adsorbed iridium cluster of 4 atoms on clean monoclinic ZrO2(-111), lowest-energy isomer identified, without surface reaction; PBEsol (remark: the same calculation in r2SCAN+rVV10 missed its lab check; rests on an intact structure that is metastable against reacting with the surface); Eb/n relative to isolated adatoms (positive = attractive) 1.91 eV; E_detach (one atom to an isolated adatom) 2.69 eV; energy to split into supported clusters of 2 and 2 atoms 3.32 eV
4-atom Sn cluster on the β-Si3N4(10-10) surface with NH2 and NH groups at 4.5 and 4.5 per nm², respectively, lowest-energy isomer identified, without surface reaction; HSE06+D3(BJ)//r2SCAN+rVV10 (remark: the same calculation in r2SCAN+rVV10 missed its lab check; may include a change of the surface itself); Eb/n relative to isolated adatoms (positive = attractive) 1.16 eV; binding energy per atom relative to free atoms (positive = bound) 2.69 eV; energy to split into supported clusters of 2 and 2 atoms 1.91 eV
Ir(111)-supported Pd2 cluster, lowest-energy isomer identified, without surface reaction; PBEsol (remark: the same calculation in r2SCAN+rVV10 missed its lab check); Eb/n relative to isolated adatoms (positive = attractive) 0.10 eV; E_detach (one atom to an isolated adatom) 0.21 eV; energy per atom above the bulk-metal reference 0.37 eV; binding energy per atom relative to free atoms (positive = bound) 4.07 eV
Mo(110)-supported Zn6 cluster, lowest-energy isomer identified, without surface reaction; RPBE (remark: the same calculation in r2SCAN+rVV10 missed its lab check); Eb/n relative to isolated adatoms (positive = attractive) 0.14 eV; E_detach (one atom to an isolated adatom) 0.21 eV; energy per atom above the bulk-metal reference -0.53 eV; binding energy per atom relative to free atoms (positive = bound) 1.27 eV; energy to split into supported clusters of 4 and 2 atoms 0.31 eV; energy to split into supported clusters of 3 and 3 atoms 0.32 eV
Mn_3/m-HfO2(-111) with 2.3 terminal OH/nm² and 2.3 bridging OH/nm², lowest-energy isomer identified, without surface reaction; r2SCAN+rVV10 (remark: this method missed its lab check); Eb/n relative to isolated adatoms (positive = attractive) 0.47 eV; binding energy per atom relative to free atoms (positive = bound) 1.83 eV
a 3-atom Sb cluster on bare RuAl(110), lowest form found, unreacted with the surface; PBEsol (remark: the same calculation in r2SCAN+rVV10 missed its lab check); Eb/n relative to isolated adatoms (positive = attractive) 0.02 eV; E_detach (one atom to an isolated adatom) -0.04 eV; binding energy per atom relative to free atoms (positive = bound) 4.62 eV
Re_3 cluster on a 1T-PtSe2 monolayer, lowest-energy isomer identified, without surface reaction; PBEsol (remark: the same calculation in r2SCAN+rVV10 missed its lab check; rests on an intact structure that is metastable against reacting with the surface); Eb/n relative to isolated adatoms (positive = attractive) 1.88 eV; E_detach (one atom to an isolated adatom) 3.69 eV; energy per atom above the bulk-metal reference 3.89 eV; binding energy per atom relative to free atoms (positive = bound) 4.90 eV
Nb_4 on Ru(0001) with every fcc hollow filled by H, lowest-energy isomer identified, without surface reaction; RPBE (remark: the same calculation in r2SCAN+rVV10 missed its lab check; a larger cell may hold a lower, longer shape; rests on an intact structure that is metastable against reacting with the surface); Eb/n relative to isolated adatoms (positive = attractive) 0.22 eV; E_detach (one atom to an isolated adatom) 0.71 eV; energy per atom above the bulk-metal reference 1.41 eV; binding energy per atom relative to free atoms (positive = bound) 4.98 eV; energy to split into supported clusters of 2 and 2 atoms 1.62 eV
Ag(111)-supported Fe6 cluster, lowest-energy isomer identified, without surface reaction; RPBE (remark: the same calculation in r2SCAN+rVV10 missed its lab check); Eb/n relative to isolated adatoms (positive = attractive) 1.10 eV; E_detach (one atom to an isolated adatom) 1.20 eV; energy per atom above the bulk-metal reference 1.37 eV; binding energy per atom relative to free atoms (positive = bound) 2.90 eV; energy to split into supported clusters of 4 and 2 atoms 2.06 eV; energy to split into supported clusters of 3 and 3 atoms 1.93 eV
3-atom Nb cluster supported on α-cristobalite SiO2(101) with a single-silanol density of 4.9 nm⁻², lowest-energy isomer identified, without surface reaction; r2SCAN+rVV10 (remark: this method missed its lab check; may include a change of the surface itself; rests on an intact structure that is metastable against reacting with the surface); Eb/n relative to isolated adatoms (positive = attractive) 2.17 eV; E_detach (one atom to an isolated adatom) 3.28 eV; energy per atom above the bulk-metal reference 3.55 eV; binding energy per atom relative to free atoms (positive = bound) 3.21 eV
6-atom Zn cluster on clean Si(100), p(2×2) asymmetric-dimer reconstruction, lowest-energy isomer identified, without surface reaction; rev-vdW-DF2 (remark: the same calculation in r2SCAN+rVV10 missed its lab check); Eb/n relative to isolated adatoms (positive = attractive) 0.19 eV; E_detach (one atom to an isolated adatom) 0.52 eV; energy per atom above the bulk-metal reference -0.16 eV; binding energy per atom relative to free atoms (positive = bound) 1.26 eV; energy to split into supported clusters of 4 and 2 atoms 0.92 eV; energy to split into supported clusters of 3 and 3 atoms 1.06 eV
3-atom Pd cluster on clean Ge(100), p(2×2) asymmetric-dimer reconstruction, lowest-energy configuration found, surface reaction allowed; rev-vdW-DF2 (remark: the same calculation in r2SCAN+rVV10 missed its lab check; an atom lies within the surface; the lowest form lies wholly beneath the top layer; it reacts with the surface, and a lower structure may well be missing); Eb/n relative to isolated adatoms (positive = attractive) -0.02 eV; energy per atom above the bulk-metal reference -0.09 eV; binding energy per atom relative to free atoms (positive = bound) 4.12 eV
clean NiAl(110) surface with an adsorbed Zn_3 cluster, lowest-energy isomer identified, without surface reaction; r2SCAN+rVV10 (remark: this method missed its lab check); Eb/n relative to isolated adatoms (positive = attractive) 0.06 eV; E_detach (one atom to an isolated adatom) 0.15 eV; energy per atom above the bulk-metal reference 0.10 eV; binding energy per atom relative to free atoms (positive = bound) 1.58 eV
adsorbed In4 cluster on otherwise adsorbate-free wurtzite ZnO(10-10), lowest-energy isomer identified, without surface reaction; PBEsol (remark: the same calculation in r2SCAN+rVV10 missed its lab check); Eb/n relative to isolated adatoms (positive = attractive) -0.09 eV; binding energy per atom relative to free atoms (positive = bound) 2.37 eV; energy to split into supported clusters of 2 and 2 atoms 0.66 eV
Fe_2 cluster on a 1T-HfS2 monolayer, lowest-energy isomer identified, without surface reaction; PBEsol (remark: the same calculation in r2SCAN+rVV10 missed its lab check; rests on an intact structure that is metastable against reacting with the surface); Eb/n relative to isolated adatoms (positive = attractive) -0.49 eV; E_detach (one atom to an isolated adatom) -0.97 eV; energy per atom above the bulk-metal reference 1.47 eV; binding energy per atom relative to free atoms (positive = bound) 4.19 eV
4-atom iridium cluster supported on hydroxylated α-Al2O3(0001) bearing 15.3 bridging OH per square nanometre, lowest-energy isomer identified, without surface reaction; rev-vdW-DF2 (remark: the same calculation in r2SCAN+rVV10 missed its lab check; the intact adatom is only metastable); Eb/n relative to isolated adatoms (positive = attractive) 2.75 eV; E_detach (one atom to an isolated adatom) 4.29 eV